Computed values

Rb2PdS3 [#15] by optB86b-vdW => cell volume per atom 27.6 Å^3/atom